Simulation summary

| Compound | Symmetry | Functional | Unscreened plasma energy of free electrons [eV] | Least unscreened plasma energy over polarisations [eV] | Lowest plasmon [eV] | Plasmonic quality −ε1/ε2 at 633 nm | Sunlight absorbed by an opaque piece [%] | Daylight through a 10 nm film [%] |
|---|---|---|---|---|---|---|---|---|
| YPdPtAl | P-3m1 | r²SCAN | 4.80 | 3.65 | 13.22 | 0.65 | 37 | 45 |